Computed values

Within a collision-limit estimate on ωB97M(2)//PBE0-D3(BJ), the gas-phase reaction InHF2 → InHF + F (remark: not checked against measurements) is found to have a log10(k∞,max/s⁻¹) at 200 °C of -34.3, a log10(k∞,max/s⁻¹) at 300 °C of -25.3 and a log10(k∞,max/s⁻¹) at 400 °C of -19.0.

HF attack on a GeCl2(OH)-OGeH3 cluster representing GeO2 with Ge–O bond rupture in aqueous medium (extra explicit waters: 3, etchant: 1 M, mechanism: associative) was studied in LC-ωPBE-D3(BJ)/SMD//B3LYP-D4 (remark: this method missed its lab check), where its ΔG(separated reactants → reactant complex) at 25 °C equals 19.1 kJ mol⁻¹, its G_rel of the 1st TS (Ge–F formation with 2-fold H transfer, 25 °C, separated reactants as reference) equals 34.1 kJ mol⁻¹, its Gibbs free energy of the first intermediate (adduct) relative to the separated reactants at 25 °C equals 23.2 kJ mol⁻¹, its Gibbs energy ΔG of transition state 2 (transfer of hydrogen) relative to the infinitely separated reactants at 25 °C equals 22.6 kJ mol⁻¹, its ΔG(IM2) relative to isolated reactants (adduct, T = 25 °C) equals 21.7 kJ mol⁻¹ and its ΔG of the product complex vs. separated reactants (25 °C) equals 24.0 kJ mol⁻¹.

The reaction N-H* + Zr(NMe2)4 → N-Zr(NMe2)3* + HNMe2 (first ligand exchange) on β-Si3N4(0001) substrate with reactive-site densities of 6.0 NH2/nm² and 6.0 NH/nm² (A = 1.50 nm² per surface cell) was studied in ωB97M-V//r²SCAN+rVV10 (remark: r2SCAN+rVV10 missed its lab check on barriers), where its E_a (relative to the adsorbed state) equals 0.81 eV, its E_TS relative to separated reactants equals -0.17 eV, its energy barrier of the reverse surface reaction, from adsorbed products equals 0.74 eV and its energetic span δE, max(E_j − E_i) with state j after state i, desorption included equals 0.81 eV.

Within r²SCAN, a Pd atom occupying an Al lattice site (PdAl) in corundum (Al2O3) (ground-state structure at each charge state q) (remark: not checked against measurements) is found to have a (+/0) thermodynamic transition level above the valence band edge of 2.34 eV, a rate of change with pressure of E_T − E_V for the (+1/0) level of 12 meV/GPa and a pressure coefficient of the energy separation from the (+1/0) level up to the CBM of 38 meV/GPa.